Computed values

crystal	space group	method	remark	mixing energy relative to HgLi$_{3}$ and AgLi$_{3}$ in the Fm-3m structure [meV atom⁻¹]
Ag3HgLi12	Pm-3m	PBE+D3	doubtful: it includes the strain energy of another functional's geometry	2.218